DFT results

r²SCAN gives a-Fe–B–P (70 at.% Fe, 17 at.% B and 13 at.% P) (remark: a learned potential made the glass) a density (d) of 6.985 g/cm³, an average coordination number Z of 11.8, a mean bond length ⟨d⟩ of 2.466 Å and a formation energy per atom (E_form) of -0.0819 eV/atom. r2SCAN with HSE06's shift gives glassy Ag–Ge–Sb–Se (7 at.% Ag, 7 at.% Ge, 25 at.% Sb and 61 at.% Se) (remark: a learned potential made the glass) an optical constant n at 1550 nm of 3.156. r²SCAN predicts that glassy silicon magnesium oxynitride (Si0.77Mg0.23O0.742N0.685) (remark: a learned potential made the glass) has a static dielectric constant ε0 of 7.61. r²SCAN gives amorphous Sb39Ge7Te54 (remark: a learned potential made the glass) a static dielectric constant ε0 of 34.3. r2SCAN+rVV10 predicts that amorphous Si53Al20P20B7 oxide (remark: a learned potential made the glass) has a density (d) of 2.300 g/cm³, a Young modulus of 61.4 GPa, an average number of nearest neighbors per cation of 3.96, a mean bond length ⟨d⟩ of 1.618 Å and a formation energy per atom (E_form) of -2.83 eV/atom. r2SCAN with HSE06's shift gives glassy Ge–Te–Se (31 at.% Ge, 49 at.% Te and 20 at.% Se) (remark: a learned potential made the glass; this method failed a lab check: Tauc gap, between like materials) a calculated E_Tauc of 0.742 eV. a learned potential predicts that amorphous As20Ge19S61 has a mass per unit volume of 2.772 g/cm³, an atomic density (N) of 34.53 atoms/nm³ and a MCN of 2.588. r2SCAN with HSE06's shift predicts that amorphous Si53Ge47 oxide (remark: a learned potential made the glass) has a calculated E_Tauc of 5.74 eV and an optical constant n at 633 nm of 1.522. r²SCAN predicts that glassy Hf0.48Nb0.22La0.2Ti0.1Ox (remark: a learned potential made the glass) has a static dielectric constant ε0 of 22.9. r²SCAN gives glassy La0.51Ti0.35Nb0.14Ox (remark: a learned potential made the glass) a static dielectric constant ε0 of 24.2. r2SCAN+rVV10 gives amorphous Si67Al33 oxynitride with 20% N (remark: a learned potential made the glass) a density (d) of 2.645 g/cm³, a Young modulus of 114 GPa, an average number of nearest neighbors per cation of 4.09, a mean bond length ⟨d⟩ of 1.708 Å and a formation energy per atom (E_form) of -2.57 eV/atom. r2SCAN with HSE06's shift gives glassy Ta0.62Ti0.38Ox (remark: a learned potential made the glass) a calculated E_Tauc of 4.23 eV and an optical constant n at 633 nm of 2.213. r²SCAN gives glassy tantalum silicon lanthanum oxynitride (Ta0.44Si0.36La0.2O1.06N0.707) (remark: a learned potential made the glass) a formation energy per atom (ΔEf) of -2.281 eV/atom. HSE06 gives glassy Ga–Ge–Si–S (15 at.% Ga, 20 at.% Ge, 20 at.% Si and 45 at.% S) (remark: a learned potential made the glass) a calculated bandgap energy with band tails omitted of 2.17 eV. r2SCAN with HSE06's shift gives amorphous B50Si50 oxynitride with 15% N (remark: a learned potential made the glass) a calculated E_Tauc of 5.91 eV and an optical constant n at 633 nm of 1.563. r2SCAN with HSE06's shift predicts that amorphous Si92Mg8 oxynitride with 17% N (remark: a learned potential made the glass) has a calculated E_Tauc of 6.06 eV and an optical constant n at 633 nm of 1.578.